Computed values

[DFT-r2SCAN] Pd6CuZn [P4/mmm]: bulk modulus = 175 GPa
[DFT-r2SCAN] SrAuSn [Pnma]: bulk modulus = 56 GPa
[DFT-r2SCAN] BaNiAl4 [Pmma]: bulk modulus = 56 GPa
[DFT-r2SCAN] AgTi4S8 [R-3m]: bulk modulus = 45 GPa